First-principles data

Compound & Symmetry & Theory & Calculated band gap [eV] \\
\hline
monoclinic Y$_{2}$Sc$_{3}$InN$_{6}$ & C2/m & PBE0 & 2.5 \\